Simulation summary

Calculations on a (100) slab of Ba3Au4 (space group Immm) (10.9 Å thick film) with vdW-DF3-opt1 yield a vacuum work function of 3.17 eV.